Calculated properties

r2SCAN run on 3R β-copper thiocyanate finished: mean Cu Bader volume = 14.0 Å³, mean C Bader volume = 11.7 Å³, mean N Bader volume = 21.3 Å³, mean S Bader volume = 20.9 Å³